At the r²SCAN+rVV10 level, BaZrAs [P4/nmm] shows a size of the As NMR quadrupolar coupling C$_Q$ of 18.8 MHz. At the r²SCAN+rVV10 level, Cs$_3$AuSe$_2$ [R$\bar{3}$c] shows a size of the Au NMR quadrupolar coupling C$_Q$ of 712 MHz and a max. NQR freq. (Au) of 356 MHz. At the r2SCAN level, CuAu-type NbIr shows a size of the Ir NMR quadrupolar coupling C$_Q$ of 140 MHz and a max. NQR freq. (Ir) of 70.2 MHz. At the r²SCAN+U level, Ba$_4$CoOs$_2$O$_{12}$ [R$\bar{3}$m] shows a size of the Os NMR quadrupolar coupling C$_Q$ of 149 MHz and a max. NQR freq. (Os) of 74.6 MHz. According to r2SCAN, Mg$_3$Au$_2$In$_3$ [P$\bar{6}$2m] has a size of the Au NMR quadrupolar coupling C$_Q$ of 148 MHz and a max. NQR freq. (Au) of 74.0 MHz. According to r2SCAN, LaOs$_2$Si$_2$ [I4/mmm] has a size of the Os NMR quadrupolar coupling C$_Q$ of 420 MHz and a max. NQR freq. (Os) of 210 MHz. According to r2SCAN, SrHfTaIr$_2$ [I$\bar{4}$m2] has a size of the Hf NMR quadrupolar coupling C$_Q$ of 2439 MHz and a max. NQR freq. (Hf) of 523 MHz. According to r2SCAN, La$_4$IrAu$_2$ [C2/m] has a size of the Au NMR quadrupolar coupling C$_Q$ of 339 MHz and a max. NQR freq. (Au) of 178 MHz.